Computed values

WC predicts that tetragonal La₂CoNbS₆ (P4/mmm) (remark: doubtful) has a max. atomic spin moment m_s of 0.247 μB. GGA-PBE predicts that triclinic CdHgZn₂S₄ (P1) (P1 ordered phase, 58% dissimilar pairs) (remark: doubtful: it includes the strain energy of another functional's geometry) has a formation enthalpy of -0.57 eV/atom. r²SCAN predicts that Ba2ZrSnO6 (Fm-3m) (+3.6% shear strain between [001] and [110]) has an E_strained − E_unstrained of 5.633 meV/atom and a shear stress of 3.470 GPa. DFT-LDA predicts that orthorhombic SnCdO₂ (Cmc2₁) (remark: doubtful: it includes the strain energy of another functional's geometry) has a formation enthalpy of -1.32 eV/atom. MACE-MPA-0 (machine-learned potential) predicts that rhombohedral Cd₂Zn₃SeTe₄ (R3m) ([11̄00] axis strained uniaxially by -2.4%) has an E_strained − E_unstrained of 2.627 meV/atom and a σ (uniaxial, tension positive) of -1.100 GPa. PBE+D3(BJ) predicts that trigonal HfZrSnSe₆ (P3m1) has a calculated band gap of 0.20 eV. GGA-PBE gives C (Fd-3m) (-3% uniaxial strain along [001]) a mass per unit volume of 3.587 g/cm^3, an average distance from each atom to its closest neighbor of 1.535 Å, a d_min(C–first shell) of 1.535 Å, a d_max from C to its first coordination shell of 1.535 Å and a mean ε_trans of 0.371 %. Experiment gives unstrained C (diamond, Fd-3m) a density of 3.5 g/cm³ (300 K). MACE-MPA-0 (machine-learned potential) gives rhombohedral MgHg₄S₅ (R3m) a V/N of 26.3 Å³/atom. GGA-PBE gives Li3Ni4NbO8 (C2/m) (spins ferromagnetic) a lattice parameter along the a axis of 10.15 Å, a unit cell dimension b of 5.996 Å, a length of lattice vector c of 5.944 Å, a mass per unit volume of 5.352 g/cm^3, an average distance from each atom to its closest neighbor of 2.045 Å and a lattice angle β of the conventional cell of 125.2 deg. GGA-PBEsol gives tetragonal CrZrHfN₃ (I4mm) (cell parameters taken from CrTiHfN₃) an average distance from each atom to its closest neighbor of 2.063 Å and an average distance from the Zr site to its 6 nearest neighbors of 2.163 Å. PBEsol+U predicts that a 2D sheet of V₂Cl₃Br₃ (cell parameters taken from Ti₂Cl₃Br₃) has a max. atomic spin moment m_s of 1.988 μB. SevenNet-0 (machine-learned potential) gives rhombohedral LiBiTi₂O₆ (R3) ((0001)-plane biaxial strain: +2%, cell clamped out of plane) an E_strained − E_unstrained of 7.056 meV/atom and a half-trace of the in-plane stress tensor (compression negative) of 4.613 GPa.